RPBE run on orthorhombic Ta2Ru3 intermetallic (Pnma, No. 62), (015)-oriented surface finished: ΔE_O (RPBE) = -1.99 eV